{"compound": "amorphous InGaZnO4 with a low mass density of 5.24 g cm⁻³", "system": "O atom (bonded to 2 Ga and 1 Zn; 2.66 Å from the defect) at interstitial H (charge +1; as a hydroxyl; nearest metals Zn at 2.5 Å, Zn at 2.5 Å, In at 2.8 Å, In at 2.8 Å and Ga at 2.9 Å)", "method": "r²SCAN", "remark": "such values missed their lab check; a learned potential made the glass; includes a lasting rearrangement of the glass", "quadrupole coupling C_Q of ¹⁷O [MHz]": -6.46, "field-gradient asymmetry η": 0.67}